{"formula": "reduced-density amorphous InGaZnO4 (ρ = 4.75 g cm⁻³)", "case": "Zn atom (bonded to 4 O at 1.89 to 2.06 Å), non-defective cell, melt-quench realization 5", "xc": "r²SCAN", "remark": "such values missed their lab check; a learned potential made the glass", "C_Q(⁶⁷Zn) [MHz]": 25.6, "asymmetry parameter of the nuclear quadrupole interaction": 0.21}